Computed values

compound & space group & case & functional & result \\
\hline
scandium silver germanide ScAgGe & P$\bar{6}$m2 & (11$\bar{2}$0) surface, film 4.3 angstroms in thickness & PBEsol & surface energy 1.28 J m⁻² \\
intermetallic ScNi$_{5}$Al$_{4}$ & P4/mmm & (110) surface, film 6.1 angstroms in thickness & SG4 & density of states N(E) averaged over approximately E$_{F}$ ± 0.2 eV 0.602 states/eV per atom \\